4H-SiC (P63mc), Ru on Si's site, in its lowest form at each charge by DFT (r2SCAN) (remark: not checked against measurements) -> ε(+/0) − Ev 0.44 eV, pressure dependence of the (+1/0) level above EV, d(ET − EV)/dP 4 meV/GPa, ∂(E_CBM − ε(+1/0))/∂P -1 meV/GPa